Relaxed structures from a DFT study of the Al vacancy at the Al core of the 30° Shockley partial in AlAs (F-43m)

They can include metastable forms and reference structures, such as a clean host or a free molecule. Learned potentials proposed many of the starting structures, and made any amorphous part.

The defect in the perfect supercell (Al287As288, charge -1, net moment 2 μB), relaxed in r2SCAN:
575
Lattice="20.8685 -19.675 0 20.8685 19.675 0 0 0 16.0646" pbc="T T T"
Al 20.866 -19.672 0
As 20.868 -17.212 0
Al 23.185 -16.393 0
As 16.23 -13.934 0
As 23.186 -13.935 0
Al 18.548 -13.114 0
Al 25.505 -13.113 -0.001
As 11.591 -10.657 0
As 18.549 -10.655 0
As 25.504 -10.656 0
Al 13.911 -9.837 0
Al 20.869 -9.835 0
As 13.912 -7.377 0
As 20.872 -7.376 0
Al 9.273 -6.559 0
Al 16.232 -6.557 0
As 9.274 -4.099 0
As 16.233 -4.098 0
As 23.195 -4.099 -0.001
Al 4.635 -3.28 0
Al 11.593 -3.279 0
Al 18.553 -3.278 0
As 4.636 -0.821 0
As 11.594 -0.82 0
As 18.551 -0.818 0
As 25.512 -0.824 -0.001
As 39.42 -0.812 0
Al 6.954 0 0
Al 13.912 0.002 0
Al 20.872 0 -0.001
As 6.954 2.457 0
As 13.911 2.459 -0.001
As 20.868 2.461 0
As 27.827 2.453 -0.001
As 34.78 2.462 0.001
Al 9.272 3.279 0
Al 16.229 3.282 0
Al 23.189 3.278 -0.001
Al 30.147 3.273 -0.002
Al 37.096 3.28 -0.001
As 9.269 5.734 -0.001
As 16.226 5.741 -0.001
As 23.185 5.738 0
As 30.142 5.736 0
Al 18.543 6.564 -0.001
Al 25.505 6.556 0
Al 32.46 6.557 0
As 25.503 9.017 0
Al 20.86 9.841 -0.001
Al 27.822 9.836 0
As 20.864 12.3 -0.001
As 27.822 12.296 0
Al 23.182 13.117 0
As 23.185 15.577 0
As 13.929 12.287 0.053
Al 19.706 -16.395 2.008
As 19.707 -13.935 2.008
As 26.664 -13.936 2.007
Al 15.069 -13.116 2.008
Al 22.026 -13.114 2.008
As 15.07 -10.656 2.008
As 22.027 -10.655 2.008
As 28.983 -10.655 2.003
Al 10.432 -9.838 2.008
Al 17.39 -9.836 2.008
Al 24.348 -9.835 2.006
Al 31.306 -9.829 1.999
As 10.433 -7.378 2.008
As 17.392 -7.376 2.008
As 24.358 -7.376 2.004
As 31.285 -7.375 1.988
Al 12.752 -6.558 2.008
Al 19.712 -6.557 2.007
Al 26.687 -6.563 1.99
Al 33.588 -6.534 2.002
As 5.796 -4.1 2.008
As 12.754 -4.098 2.008
As 19.713 -4.097 2.008
As 26.683 -4.102 2.002
As 33.613 -4.082 1.99
Al 8.114 -3.279 2.008
Al 15.073 -3.278 2.008
Al 22.035 -3.28 2.006
Al 29.016 -3.302 1.977
Al 35.934 -3.285 2
As 1.159 -0.818 2.008
As 8.115 -0.82 2.008
As 15.073 -0.819 2.008
As 22.031 -0.819 2.007
As 28.993 -0.834 2.002
As 35.937 -0.819 2.004
Al 3.476 0.001 2.008
Al 10.434 0.001 2.008
Al 17.392 0.002 2.008
Al 24.354 -0.004 2.006
Al 31.314 -0.018 1.991
Al 38.252 -0.001 2.006
As 31.305 2.449 2.005
As 3.477 2.46 2.008
As 10.433 2.458 2.008
As 17.39 2.462 2.008
As 24.348 2.457 2.008
As 38.257 2.461 2.008
Al 5.795 3.282 2.007
Al 12.751 3.283 2.007
Al 19.709 3.282 2.008
Al 26.669 3.273 2.006
Al 33.619 3.277 2.006
As 12.747 5.739 2.005
As 19.705 5.742 2.007
As 26.664 5.735 2.008
As 33.619 5.739 2.008
Al 8.114 6.565 2.005
Al 15.062 6.566 2.004
Al 22.025 6.559 2.008
Al 28.983 6.555 2.008
As 15.056 9.028 1.998
As 22.022 9.019 2.007
As 28.981 9.016 2.008
Al 17.374 9.849 2
Al 24.342 9.837 2.008
As 17.376 12.308 2
As 24.343 12.297 2.008
Al 19.699 13.123 2.005
Al 26.662 13.116 2.008
As 19.706 15.581 2.006
Al 22.023 16.397 2.008
Al 20.864 -19.674 4.016
As 20.867 -17.214 4.016
Al 23.185 -16.394 4.016
As 16.229 -13.935 4.016
As 23.186 -13.935 4.016
Al 18.548 -13.115 4.016
Al 25.505 -13.114 4.015
As 11.591 -10.657 4.016
As 18.549 -10.655 4.016
As 25.506 -10.656 4.015
Al 13.91 -9.837 4.016
Al 20.869 -9.836 4.016
Al 27.828 -9.836 4.011
As 13.912 -7.377 4.016
As 20.873 -7.376 4.015
As 27.824 -7.378 4.014
Al 9.273 -6.559 4.016
Al 16.232 -6.557 4.016
Al 23.196 -6.559 4.012
Al 30.146 -6.562 4.002
As 9.274 -4.099 4.016
As 16.234 -4.097 4.016
As 23.196 -4.099 4.014
As 30.147 -4.102 4.012
As 37.096 -4.093 4.015
Al 4.635 -3.279 4.016
Al 11.594 -3.278 4.016
Al 18.554 -3.278 4.016
Al 25.522 -3.285 4.009
Al 32.466 -3.281 4.004
As 4.637 -0.82 4.016
As 11.594 -0.82 4.016
As 18.552 -0.818 4.016
As 25.512 -0.824 4.014
As 32.462 -0.819 4.015
As 39.416 -0.818 4.015
Al 6.955 0.001 4.016
Al 13.913 0.002 4.016
Al 20.873 0 4.016
Al 27.836 -0.012 4.009
Al 34.78 -0.003 4.012
As 6.955 2.46 4.016
As 13.911 2.46 4.015
As 20.869 2.461 4.016
As 27.827 2.452 4.014
As 34.779 2.46 4.016
Al 9.274 3.283 4.015
Al 16.229 3.284 4.015
Al 23.189 3.277 4.016
Al 30.147 3.271 4.012
Al 37.096 3.279 4.015
As 9.272 5.74 4.015
As 16.225 5.745 4.014
As 23.185 5.738 4.016
As 30.142 5.734 4.015
Al 11.591 6.563 4.014
Al 18.544 6.565 4.014
Al 25.505 6.555 4.016
Al 32.46 6.557 4.016
As 11.587 9.019 4.014
As 18.538 9.025 4.011
As 25.502 9.016 4.017
Al 13.901 9.845 4.011
Al 20.859 9.84 4.014
Al 27.821 9.835 4.016
As 13.904 12.303 4.011
As 20.86 12.3 4.015
As 27.822 12.296 4.017
Al 16.22 13.125 4.013
Al 23.18 13.118 4.016
As 23.185 15.577 4.016
Al 18.544 16.397 4.015
Al 19.706 -16.395 6.024
As 19.707 -13.935 6.024
As 26.664 -13.935 6.024
Al 15.069 -13.116 6.024
Al 22.026 -13.115 6.024
As 15.07 -10.656 6.024
As 22.027 -10.656 6.024
As 28.982 -10.656 6.024
Al 10.431 -9.838 6.024
Al 17.39 -9.836 6.024
Al 24.349 -9.836 6.024
Al 31.302 -9.833 6.023
As 10.433 -7.378 6.024
As 17.393 -7.376 6.024
As 24.348 -7.377 6.024
As 31.296 -7.376 6.023
Al 12.752 -6.558 6.024
Al 19.715 -6.557 6.024
Al 26.671 -6.56 6.024
Al 33.611 -6.551 6.024
As 5.795 -4.099 6.024
As 12.754 -4.098 6.024
As 19.715 -4.097 6.024
As 26.671 -4.101 6.024
As 33.617 -4.093 6.025
Al 8.114 -3.279 6.024
Al 15.073 -3.278 6.024
Al 22.038 -3.281 6.024
Al 28.995 -3.287 6.024
Al 35.935 -3.28 6.025
As 1.158 -0.819 6.024
As 8.115 -0.82 6.024
As 15.073 -0.819 6.024
As 22.033 -0.82 6.024
As 28.988 -0.825 6.024
As 35.938 -0.818 6.024
Al 3.475 0.001 6.024
Al 10.434 0.002 6.024
Al 17.392 0.003 6.024
Al 24.356 -0.005 6.024
Al 31.307 -0.004 6.024
Al 38.255 -0.001 6.024
As 3.477 2.46 6.024
As 10.433 2.46 6.024
As 17.389 2.464 6.024
As 24.349 2.456 6.024
As 31.302 2.458 6.024
As 38.257 2.46 6.024
Al 5.796 3.282 6.024
Al 12.752 3.282 6.024
Al 19.708 3.283 6.024
Al 26.67 3.271 6.024
Al 33.621 3.277 6.024
As 12.749 5.74 6.023
As 19.703 5.744 6.024
As 26.665 5.733 6.024
As 33.62 5.739 6.024
Al 8.115 6.562 6.024
Al 15.066 6.565 6.024
Al 22.024 6.56 6.024
Al 28.984 6.553 6.024
As 15.063 9.024 6.023
As 22.02 9.02 6.024
As 28.982 9.015 6.024
Al 17.381 9.844 6.024
Al 24.34 9.837 6.024
As 17.381 12.302 6.024
As 24.341 12.297 6.024
Al 19.7 13.12 6.024
Al 26.661 13.116 6.024
As 19.706 15.579 6.024
Al 22.024 16.396 6.024
Al 20.864 -19.675 8.033
As 20.867 -17.214 8.032
Al 23.185 -16.394 8.032
As 16.229 -13.935 8.032
As 23.186 -13.935 8.032
Al 18.548 -13.116 8.032
Al 25.505 -13.114 8.033
As 11.591 -10.657 8.032
As 18.549 -10.655 8.032
As 25.505 -10.656 8.032
Al 13.91 -9.837 8.032
Al 20.869 -9.836 8.032
Al 27.827 -9.836 8.036
As 13.912 -7.377 8.032
As 20.873 -7.376 8.033
As 27.824 -7.378 8.033
Al 9.273 -6.559 8.032
Al 16.233 -6.557 8.032
Al 23.196 -6.559 8.036
Al 30.146 -6.562 8.044
As 9.274 -4.099 8.032
As 16.234 -4.097 8.032
As 23.196 -4.099 8.034
As 30.147 -4.102 8.036
As 37.096 -4.093 8.034
Al 4.635 -3.279 8.032
Al 11.594 -3.278 8.032
Al 18.554 -3.278 8.031
Al 25.522 -3.285 8.039
Al 32.466 -3.281 8.046
As 4.637 -0.82 8.032
As 11.594 -0.82 8.032
As 18.552 -0.818 8.031
As 25.512 -0.824 8.034
As 32.462 -0.82 8.034
As 39.416 -0.818 8.033
Al 6.955 0.001 8.032
Al 13.913 0.002 8.032
Al 20.873 0 8.032
Al 27.836 -0.012 8.039
Al 34.78 -0.003 8.037
As 6.955 2.46 8.032
As 13.911 2.46 8.032
As 20.869 2.461 8.031
As 27.827 2.452 8.034
As 34.779 2.459 8.033
Al 9.274 3.282 8.032
Al 16.229 3.284 8.032
Al 23.189 3.277 8.032
Al 30.147 3.271 8.036
Al 37.096 3.279 8.033
As 9.272 5.74 8.033
As 16.225 5.744 8.033
As 23.185 5.738 8.032
As 30.142 5.734 8.033
Al 11.591 6.563 8.033
Al 18.544 6.565 8.034
Al 25.505 6.555 8.032
Al 32.46 6.557 8.032
As 11.587 9.018 8.033
As 18.538 9.025 8.037
As 25.502 9.016 8.032
Al 13.901 9.845 8.035
Al 20.859 9.84 8.034
Al 27.821 9.835 8.032
As 13.904 12.302 8.037
As 20.86 12.3 8.034
As 27.822 12.296 8.032
Al 16.22 13.124 8.036
Al 23.18 13.117 8.033
As 23.185 15.577 8.033
Al 18.544 16.397 8.034
Al 19.706 -16.395 10.04
As 19.707 -13.935 10.04
As 26.664 -13.936 10.04
Al 15.069 -13.116 10.04
Al 22.026 -13.114 10.04
As 15.07 -10.656 10.04
As 22.027 -10.655 10.039
As 28.983 -10.655 10.044
Al 10.432 -9.838 10.04
Al 17.39 -9.836 10.04
Al 24.348 -9.835 10.041
Al 31.306 -9.83 10.048
As 10.433 -7.378 10.04
As 17.391 -7.376 10.04
As 24.357 -7.376 10.043
Al 12.752 -6.558 10.04
Al 19.712 -6.557 10.04
Al 33.588 -6.535 10.047
As 5.796 -4.1 10.04
As 12.754 -4.098 10.04
As 19.713 -4.097 10.04
As 26.683 -4.102 10.046
Al 8.114 -3.279 10.04
Al 15.073 -3.278 10.04
Al 22.035 -3.28 10.041
Al 35.933 -3.285 10.049
As 1.159 -0.818 10.04
As 8.115 -0.82 10.04
As 15.073 -0.819 10.04
As 22.031 -0.819 10.04
As 28.993 -0.834 10.046
As 35.937 -0.82 10.045
Al 3.476 0.001 10.04
Al 10.434 0.001 10.04
Al 17.392 0.002 10.04
Al 24.354 -0.004 10.042
Al 38.252 -0.001 10.043
As 31.305 2.449 10.044
As 3.477 2.46 10.04
As 10.433 2.458 10.04
As 17.39 2.461 10.039
As 24.348 2.457 10.04
As 38.257 2.461 10.04
Al 5.795 3.281 10.04
Al 12.751 3.282 10.04
Al 19.709 3.282 10.04
Al 26.669 3.273 10.042
Al 33.619 3.277 10.042
As 12.747 5.739 10.042
As 19.705 5.742 10.041
As 26.664 5.735 10.04
As 33.619 5.739 10.04
Al 8.114 6.565 10.042
Al 15.062 6.564 10.043
Al 22.025 6.559 10.04
Al 28.983 6.555 10.041
As 15.057 9.026 10.048
As 22.022 9.019 10.041
As 28.981 9.016 10.04
Al 17.374 9.848 10.047
Al 24.342 9.837 10.04
As 17.375 12.307 10.05
As 24.343 12.296 10.04
Al 19.698 13.123 10.044
Al 26.662 13.116 10.04
As 19.706 15.581 10.043
Al 22.023 16.397 10.041
As 31.284 -7.376 10.058
Al 26.687 -6.563 10.057
As 33.613 -4.083 10.06
Al 29.016 -3.302 10.071
Al 31.314 -0.019 10.058
Al 20.866 -19.672 12.048
As 20.868 -17.212 12.048
Al 23.185 -16.394 12.048
As 16.23 -13.934 12.048
As 23.185 -13.935 12.048
Al 18.548 -13.115 12.048
Al 25.505 -13.114 12.049
As 11.591 -10.657 12.048
As 18.549 -10.655 12.048
As 25.503 -10.657 12.047
Al 13.911 -9.837 12.048
Al 20.869 -9.835 12.048
As 13.912 -7.377 12.048
As 20.872 -7.376 12.048
Al 9.273 -6.559 12.048
Al 16.232 -6.557 12.048
Al 23.195 -6.559 12.049
As 9.274 -4.099 12.048
As 16.233 -4.098 12.048
As 23.195 -4.099 12.048
Al 4.635 -3.28 12.048
Al 11.593 -3.279 12.048
Al 18.553 -3.278 12.048
As 4.636 -0.821 12.048
As 11.594 -0.82 12.048
As 18.551 -0.818 12.048
As 25.512 -0.824 12.049
As 39.42 -0.813 12.049
Al 6.954 0 12.048
Al 13.912 0.001 12.048
Al 20.872 0 12.048
As 6.953 2.457 12.048
As 13.911 2.459 12.048
As 20.868 2.461 12.048
As 27.827 2.453 12.049
As 34.779 2.462 12.048
Al 9.272 3.279 12.048
Al 16.229 3.282 12.048
Al 23.189 3.278 12.048
Al 30.147 3.273 12.05
Al 37.096 3.28 12.049
As 9.269 5.733 12.048
As 16.226 5.74 12.048
As 23.185 5.738 12.048
As 30.142 5.736 12.048
Al 11.584 6.565 12.049
Al 18.544 6.564 12.049
Al 25.505 6.556 12.048
Al 32.46 6.557 12.048
As 25.503 9.017 12.048
Al 20.86 9.841 12.049
Al 27.822 9.836 12.048
As 13.926 12.285 11.997
As 20.864 12.3 12.049
As 27.822 12.296 12.048
Al 23.182 13.117 12.048
As 23.185 15.577 12.048
Al 27.824 -9.831 12.057
As 27.855 -7.376 12.057
As 30.184 -4.128 12.065
As 37.092 -4.068 12.068
Al 25.521 -3.287 12.053
As 32.471 -0.851 12.058
Al 27.837 -0.011 12.053
Al 34.774 -0.002 12.058
As 11.562 9.012 12.065
As 18.541 9.023 12.051
Al 13.869 9.837 12.067
Al 16.215 13.157 12.07
Al 18.538 16.402 12.051
Al 30.218 -6.605 12.162
Al 32.532 -3.337 12.166
Al 19.709 -16.39 14.056
As 19.709 -13.931 14.056
As 26.659 -13.942 14.056
Al 15.07 -13.116 14.056
Al 22.028 -13.113 14.056
As 15.07 -10.655 14.056
As 22.027 -10.654 14.056
As 28.973 -10.672 14.056
Al 10.432 -9.838 14.056
Al 17.39 -9.836 14.056
Al 24.348 -9.835 14.056
Al 31.262 -9.748 14.054
As 10.433 -7.378 14.056
As 17.391 -7.376 14.056
As 24.353 -7.377 14.056
As 31.551 -7.357 14.054
Al 12.752 -6.558 14.056
Al 19.713 -6.557 14.056
Al 26.683 -6.569 14.056
As 33.684 -4.344 14.06
As 5.795 -4.1 14.056
As 12.753 -4.098 14.056
As 19.713 -4.097 14.056
As 26.681 -4.105 14.056
Al 8.114 -3.279 14.056
Al 15.073 -3.278 14.056
Al 22.035 -3.28 14.056
Al 29.017 -3.302 14.056
Al 35.84 -3.27 14.058
As 1.158 -0.819 14.056
As 8.115 -0.821 14.056
As 15.072 -0.819 14.056
As 22.031 -0.82 14.056
As 28.995 -0.832 14.056
As 35.95 -0.804 14.056
Al 3.475 -0.001 14.056
Al 10.433 0.001 14.056
Al 17.392 0.002 14.056
Al 24.354 -0.004 14.056
Al 31.319 -0.013 14.056
Al 38.257 0.007 14.056
As 3.474 2.458 14.056
As 10.432 2.458 14.056
As 17.389 2.461 14.056
As 24.348 2.458 14.056
As 31.304 2.454 14.056
As 38.262 2.468 14.056
Al 5.792 3.277 14.056
Al 12.75 3.282 14.056
Al 19.708 3.282 14.056
Al 26.669 3.274 14.056
Al 33.62 3.278 14.056
As 12.746 5.737 14.056
As 19.705 5.741 14.056
As 26.664 5.736 14.056
As 33.62 5.74 14.056
Al 8.108 6.558 14.056
Al 15.062 6.561 14.056
Al 22.025 6.559 14.056
Al 28.984 6.555 14.056
As 15.06 9.016 14.055
As 22.023 9.019 14.056
As 28.982 9.016 14.056
Al 17.374 9.849 14.056
Al 24.342 9.837 14.056
As 17.387 12.307 14.057
As 24.343 12.297 14.056
Al 19.702 13.124 14.056
Al 26.662 13.116 14.056
As 19.707 15.582 14.057
Al 22.023 16.397 14.056
Al 30.22 -6.604 15.948
As 30.184 -4.127 16.048
As 37.093 -4.067 16.046
Al 32.532 -3.334 15.95
As 11.562 9.013 16.045
Al 13.869 9.838 16.042
Al 16.217 13.158 16.045
Al 27.825 -9.83 16.055
As 27.857 -7.376 16.055
Al 23.195 -6.559 16.063
Al 25.521 -3.286 16.059
As 32.471 -0.849 16.056
Al 27.837 -0.011 16.059
Al 34.774 -0.002 16.055
Al 11.584 6.566 16.062
As 18.541 9.023 16.062
Al 18.539 16.403 16.063
